Calculated properties

Within r2SCAN, monoclinic ordered InP0.5As0.5 in Cm (remark: doubtful: it includes the strain energy of another functional's geometry) is found to have an E_form of -0.38 eV per atom.
Within PBEsol, rhombohedral Al2BiLaO6 in R32 is found to have an E_form of -2.75 eV per atom.
cubic Fe2Ta in Fd-3m was studied in PBE (remark: doubtful), where its E_form equals -0.19 eV per atom. Experimentally, Fe2Ta (P63/mmc) has a formation enthalpy of -13.8 kcal/mol (298 K).
Within r2SCAN, orthorhombic Mo3NbC2N2 in Pmm2 (remark: doubtful: it includes the strain energy of another functional's geometry) is found to have an E_form of -0.60 eV per atom.
Within SCAN, cubic AgWK2F6 in Fm-3m (remark: doubtful: it includes the strain energy of another functional's geometry) is found to have an E_form of -2.09 eV per atom.
Within PBE, trigonal In2NP in P3m1 is found to have an E_form of 0.11 eV per atom.
Within PET-OMat-S (machine-learned potential), tetragonal Ru6W in I4/mmm is found to have an E_form of 0.11 eV per atom.
trigonal InAl2Ga3N6 in P31m was studied in LAK, where its E_form equals -0.91 eV per atom.
Within PBEsol, Ba2Si3 in Imm2 is found to have an E_form of -0.32 eV per atom.
tetragonal ordered Mg0.25Hg0.25Zn0.5Te in P-4m2 was studied in MACE-MPA-0 (machine-learned potential), where its E_form equals -0.50 eV per atom.
Within PW91, tetragonal TiCa2SiO6 in P4/mmm (remark: doubtful: it includes the strain energy of another functional's geometry) is found to have an E_form of -3.19 eV per atom.
Within SevenNet-0 (machine-learned potential), rhombohedral GaInNAs in R3m is found to have an E_form of 0.07 eV per atom.